We ran r²SCAN on Nb2Mo5W in Immm and found that its average distance d_avg from W to the 8 nearest atoms is 2.762 Å.
When V9W2 in C2/m is calculated with r²SCAN, the average distance d_avg from W to the 8 nearest atoms is 2.627 Å.